Computed values

reduced-density amorphous InGaZnO4 (ρ = 5.24 g cm⁻³), In atom (with a share of the trapped electrons; neighbours O at 2.12, 2.14, 2.39 and 2.43 Å; nearest metal Ga at 2.64 Å; 1.92 Å from the defect) at an O vacancy (charge 0; the missing O was bonded to 1 In, 1 Ga and 2 Zn; nearest metals Ga at 1.5 Å, In at 1.9 Å, Zn at 2.4 Å, Zn at 2.5 Å and Zn at 3.6 Å) / r²SCAN ΔSCF (remark: not checked against measurements; a learned potential made the glass) / core-level In 3d binding-energy shift (relative to its element's mean in the defect-free film): 0.02 eV